Computed values

Sr₃PbO₄ (strontium lead oxide) (R3m), (101̄1) face by r²SCAN (remark: may be polar) → specific surface energy 0.54 J/m²